HfSe3Ti in R-3, rhombohedral
functional: r²SCAN+rVV10
volume: 21.5 A^3/atom